## Fe3Pt4Ni5 in Amm2, #38, +4.5% biaxial strain in the (010) plane, other dimensions held
PBEsol results
remark: doubtful: the average over energy may be far from the value at the Fermi level itself, and can even change the other way
electronic density of states near the Fermi level (within about 0.4 eV): 0.987 states/eV per atom

## HfWO4 in Pc, +2.4% shear strain between [001] and [010]
PBE results
electronic density of states near the Fermi level (within about 0.4 eV): 0.336 states/eV per atom

## WS2 in Fd-3m, #227
WC results
electronic density of states near the Fermi level (within about 0.4 eV): 0.473 states/eV per atom

## Mo3ReS4Te4 in Pm, #6, +1.6% biaxial strain in the (001) plane
LDA results
electronic density of states near the Fermi level (within about 0.4 eV): 0.386 states/eV per atom

## MnCoNi2 in Pmmm, #47, -3% uniaxial strain along [100], other dimensions held
PBEsol results
electronic density of states near the Fermi level (within about 0.4 eV): 1.295 states/eV per atom
highest spin magnetic moment among all atomic sites: 2.684 μ_B
strain energy per atom: 12.25 meV per atom
longitudinal stress in uniaxial tension (+) or compression (−): -12.60 GPa

## ZnMn2Te4 in Fd-3m, -0.8% biaxial strain in the (110) plane
PBE results
electronic density of states near the Fermi level (within about 0.4 eV): 0.487 states/eV per atom
spin polarisation in the vicinity of the Fermi level: 38.12 %
highest spin magnetic moment among all atomic sites: 3.668 μ_B
strain energy per atom: 0.975 meV per atom
⟨σ∥⟩ (tension positive): -0.606 GPa

## LiCdC12 in P6/mmm, #191
r2SCAN results
remark: doubtful: it relaxed to a cell whose proportions differ from the given one's by over 8%
electronic density of states near the Fermi level (within about 0.4 eV): 0.125 states/eV per atom
elastic stiffness coefficient c11: 679.3 GPa
elastic stiffness coefficient c12: 103.7 GPa
elastic stiffness coefficient c13: -1.04 GPa
elastic stiffness coefficient c33: 15.51 GPa
elastic stiffness coefficient c44: 0.03 GPa

## HfNb3O8 in Pmmm, +1.6% biaxial strain in the (001) plane, other dimensions held
PBE results
electronic density of states near the Fermi level (within about 0.4 eV): 0.521 states/eV per atom
strain energy per atom: 11.30 meV per atom
⟨σ∥⟩ (tension positive): 8.293 GPa

## SnGe7C4 in Cm, #8
GFN1-xTB (tight binding) results
electronic density of states near the Fermi level (within about 0.4 eV): 0.111 states/eV per atom

## SnReS2Te2 in Pmn2_1, #31
LAK results
electronic density of states near the Fermi level (within about 0.4 eV): 0.413 states/eV per atom

## TiAl in Pmmm, #47, Pmmm order
LDA results
electronic density of states near the Fermi level (within about 0.4 eV): 1.023 states/eV per atom

## WTe3O12 in Pmm2, #25
rev-vdW-DF2 results
remark: doubtful
electronic density of states near the Fermi level (within about 0.4 eV): 0.220 states/eV per atom

## GeSi8C3 in Cm, #8, +2% uniaxial strain along [001], other dimensions held
GFN1-xTB (tight binding) results
electronic density of states near the Fermi level (within about 0.4 eV): 0.166 states/eV per atom
strain energy per atom: 4.043 meV per atom
longitudinal stress in uniaxial tension (+) or compression (−): 3.684 GPa

## TaHf2C2Si in P3m1, #156
r2SCAN results
electronic density of states near the Fermi level (within about 0.4 eV): 0.305 states/eV per atom

## FeCoSn2 in P6/mmm, #191, +2.4% biaxial strain in the (0001) plane
PBE results
electronic density of states near the Fermi level (within about 0.4 eV): 0.857 states/eV per atom
spin polarisation in the vicinity of the Fermi level: -11.36 %
highest spin magnetic moment among all atomic sites: 2.090 μ_B
strain energy per atom: 15.36 meV per atom
⟨σ∥⟩ (tension positive): 5.555 GPa

## AlB5P6 in Amm2, #38, at 3 GPa
PBE results
electronic density of states near the Fermi level (within about 0.4 eV): 0.092 states/eV per atom

## CoPd in R-3m, #166
PBEsol results
electronic density of states near the Fermi level (within about 0.4 eV): 1.203 states/eV per atom
spin polarisation in the vicinity of the Fermi level: -73.87 %
highest spin magnetic moment among all atomic sites: 1.994 μ_B
measured: CoPd (phase not stated): ordered moment = 2 μB (for Co, neutron diffraction)

## HfVO4 in P-42_1m, #113
PBEsol results
electronic density of states near the Fermi level (within about 0.4 eV): 0.357 states/eV per atom
spin polarisation in the vicinity of the Fermi level: 95.73 %
highest spin magnetic moment among all atomic sites: 0.984 μ_B

## Sn2GeC in Pm, #6
PBE results
electronic density of states near the Fermi level (within about 0.4 eV): 0.345 states/eV per atom

## WSiC2 in Cm, +0.5% uniaxial strain along [100]
r2SCAN results
remark: doubtful: the average over energy may be far from the value at the Fermi level itself, and can even change the other way
electronic density of states near the Fermi level (within about 0.4 eV): 0.319 states/eV per atom

## CoPt2Ni in Cmmm, #65
PBEsol results
remark: not the ground state
electronic density of states near the Fermi level (within about 0.4 eV): 1.552 states/eV per atom
highest spin magnetic moment among all atomic sites: 1.821 μ_B

## Ge2SbInTe5 in P3m1, #156, +2.4% biaxial strain in the (0001) plane, other dimensions held
r²SCAN+rVV10 results
electronic density of states near the Fermi level (within about 0.4 eV): 0.226 states/eV per atom
strain energy per atom: 10.40 meV per atom
⟨σ∥⟩ (tension positive): 2.289 GPa

## Ge5S4Se6 in P-3m1, #164, +3.6% biaxial strain in the (0001) plane
rev-vdW-DF2 results
electronic density of states near the Fermi level (within about 0.4 eV): 0.309 states/eV per atom
strain energy per atom: 21.24 meV per atom
⟨σ∥⟩ (tension positive): 3.699 GPa

## TaNb5AsP5 in Cm, #8, +0.75% shear strain between [001] and [010]
rSCAN results
electronic density of states near the Fermi level (within about 0.4 eV): 0.225 states/eV per atom